Simulation summary

## α-cristobalite SiO₂(101) with single silanols (one OH per surface Si) at 4.9 per nm², reaction O-Hf(C5H5)(NMe2)2* + iPrOH → O-Hf(C5H5)(NMe2)(OiPr)* + HNMe2 (co-reactant's ligand exchange; following O-H* + HfCp(NMe2)3 → O-Hf(C5H5)(NMe2)2* + HNMe2; the grafted Hf is bonded to one O of the surface), 1.63 nm² slab cell
RPBE//r2SCAN+rVV10 results
remark: not checked against measurements
pre-reaction adsorption energy, negative when bound: -0.17 eV
reaction energy from separated reactants to separated products, best site found: -0.83 eV

## otherwise hydrogen-terminated Si(110) surface, reaction Si3H8(g) → Si2H5* + SiH3* (dissociative adsorption) at two bonded surface atoms (bare Si and bare Si), 1.25 nm² slab cell
RPBE//r2SCAN+rVV10 results
remark: not checked against measurements
pre-reaction adsorption energy, negative when bound: 0.24 eV
reaction energy with the separated reactants as the zero of energy, to the product: -1.37 eV